Computed values

Pd8AgTe2 [Cm] / r2SCAN / ΔE<sub>f</sub>: -0.18 eV/atom
monoclinic C3 Cr2 La1 Y1 [Cm] / r2SCAN / ΔE<sub>f</sub>: -0.25 eV/atom
hexagonal C2 Hf4 S1 Zn1 [P-6m2] / r2SCAN / ΔE<sub>f</sub>: -1.05 eV/atom
monoclinic Ac1 Ir1 Li1 O5 [C2/c] / r2SCAN / ΔE<sub>f</sub>: -2.01 eV/atom